Within PBEsol, wurtzite ZnO [P63mc] (+1.5% shear strain between [11-20] and [1-100]) is found to have a hole effective mass (harmonic mean over directions) of 0.443 m_0, a strain-induced change in total energy of 0.312 meV/atom and a shearing stress of 0.574 GPa. Experimentally, unstrained ZnO (P63mc) has a hole mass of 0.59 m_e (overall value).
Hf3ZrO8 [I-42m] (-2% biaxial strain in the (001) plane) was studied in r2SCAN (remark: doubtful), where its hole effective mass (harmonic mean over directions) equals 1.264 m_0.
Within r2SCAN+D3(BJ)-ATM, Ba3OS2 [P-3m1] (P3m1 order with 17% unlike pairs) is found to have a hole effective mass (harmonic mean over directions) of 0.786 m_0, a highest phonon frequency at q = 0 for the cell used in the calculation of 324.8 cm-1 and an E_rel (reference: P-3m1 ordering, 33% unlike pairs) of -1.147 meV/atom.
Mg2AgAlTe4 [I-42m] (-1% biaxial strain in the (100) plane) was studied in BEEF-vdW, where its hole effective mass (harmonic mean over directions) equals 0.426 m_0, its strain-induced change in total energy equals 0.785 meV/atom and its average in-plane normal stress (+ tensile, − compressive) equals -0.406 GPa.
Within PBEsol, Al2Ag2S3Te [C2] (+1.6% uniaxial strain along [001], other dimensions held) (remark: doubtful) is found to have a hole effective mass (harmonic mean over directions) of 0.431 m_0.
Within LDA, SnMg2SiAs4 [I-4] (+2% biaxial strain in the (100) plane, other dimensions held) is found to have a hole effective mass (harmonic mean over directions) of 0.188 m_0, a strain-induced change in total energy of 7.308 meV/atom and an average in-plane normal stress (+ tensile, − compressive) of 2.398 GPa.
Within r2SCAN, Na2LiSbS4 [I-4] (on the lattice of Na2LiSbSe4) (remark: doubtful: it relaxed to a cell whose proportions differ from the given one's by over 8%) is found to have a hole effective mass (harmonic mean over directions) of 2.078 m_0.
Within WC, AlZnSbSe [R3m] (remark: doubtful: the gap is so narrow that the bands may be inverted) is found to have a hole effective mass (harmonic mean over directions) of 0.158 m_0.
Within vdW-DF-cx, Sr2NiH4 [I4/mmm] (remark: doubtful: the gap is so narrow that the bands may be inverted) is found to have a hole effective mass (harmonic mean over directions) of 0.356 m_0.
beta-plumbous oxide [Pbcm] was studied in revTPSS (remark: doubtful), where its hole effective mass (harmonic mean over directions) equals 2.146 m_0.
alpha-elemental nitrogen [Pa-3] was studied in LDA (remark: doubtful), where its hole effective mass (harmonic mean over directions) equals 6.240 m_0.
Within PBEsol, W3CrO12 [Cm] (at 15 GPa) (remark: doubtful) is found to have a hole effective mass (harmonic mean over directions) of 1.565 m_0.